Ti5MnIr4 in P4/mmm, tetragonal was studied in r²SCAN, where its shortest Ti–Mn bond length equals 2.54 Å and its shortest Ti–Ir bond length equals 2.66 Å.